According to PBEsol on HSE06 geometries, C on N's site next to Ti on Al's site in wurtzite AlN in P63mc (charge -1, spin 1/2, about Cs symmetry, nucleus: Al with 4 N at 1.85 to 1.91 Å, 3.14 Å from the atom with the most spin, mean of 2 alike) has a quadrupole coupling constant C$_{Q}$(²⁷Al) of -3.56 MHz and a net spin within the atom's Voronoi cell of 0.017 electrons.